When a palladium-on-zirconium substitution (PdZr) in monoclinic zirconia (q = -1, S = 1/2, approximately C1 symmetry) is calculated with DD-PBE0 on HSE06 geometries, the total spin population on the O atoms is 0.32 electrons, the total spin population on the Pd atoms is 0.65 electrons and the total spin population on the Zr atoms is 0.03 electrons.